{"formula": "Pd on ZnTe(001)", "xc": "r2SCAN", "interfacial energy [J/m²]": -0.0909}
{"formula": "LaSi2 on AlP(001)", "xc": "r2SCAN", "interfacial energy [J/m²]": 0.381}
{"formula": "Ga on ZnS(001)", "xc": "r2SCAN", "interfacial energy [J/m²]": 0.405}
{"formula": "Tb on InAs(110)", "xc": "r2SCAN", "interfacial energy [J/m²]": -3.41}
{"formula": "PdSi on Si(111)", "xc": "r2SCAN", "interfacial energy [J/m²]": 0.998}
{"formula": "BaGe on Si(111)", "xc": "r2SCAN", "interfacial energy [J/m²]": 0.475}
{"formula": "Be on BeTe(001)", "xc": "r2SCAN", "interfacial energy [J/m²]": 1.71}
{"formula": "Mo on Si(001)", "xc": "r2SCAN", "interfacial energy [J/m²]": 0.949}
{"formula": "CoGa on In2AsP(110)", "xc": "r2SCAN", "interfacial energy [J/m²]": 0.901}
{"formula": "W on ZnTe(001)", "xc": "r2SCAN", "interfacial energy [J/m²]": 2.26}
{"formula": "Sr on Ga2AsSb(001)", "xc": "r2SCAN", "interfacial energy [J/m²]": -2.66}
{"formula": "Y3Si5 on GaP(110)", "xc": "r2SCAN", "interfacial energy [J/m²]": 0.517}
{"formula": "WSi2 on BeTe(001)", "xc": "r2SCAN", "interfacial energy [J/m²]": 2.45}
{"formula": "Ga on Si(111)", "xc": "r2SCAN", "interfacial energy [J/m²]": 0.671}
{"formula": "Os on Si(001)", "xc": "r2SCAN", "interfacial energy [J/m²]": 0.867}
{"formula": "Hf on InAlP2(001)", "xc": "r2SCAN", "interfacial energy [J/m²]": -1.32}
{"formula": "MoSi2 on AlP(110)", "xc": "r2SCAN", "interfacial energy [J/m²]": 1.99}
{"formula": "RhSi on InAs(001)", "xc": "r2SCAN", "interfacial energy [J/m²]": 1.37}
{"formula": "WSi2 on AlSb(110)", "xc": "r2SCAN", "interfacial energy [J/m²]": 1.84}
{"formula": "GdSi on GaP(001)", "xc": "r2SCAN", "interfacial energy [J/m²]": -0.373}
{"formula": "MoSi2 on Si(001)", "xc": "r2SCAN", "interfacial energy [J/m²]": 1.71}
{"formula": "C49-TiSi2 on AlAs(001)", "xc": "r2SCAN", "interfacial energy [J/m²]": 0.811}
{"formula": "NbSi2 on ZnS(110)", "xc": "r2SCAN", "interfacial energy [J/m²]": 1.08}
{"formula": "Ca on Ge(001)", "xc": "r2SCAN", "interfacial energy [J/m²]": -2.13}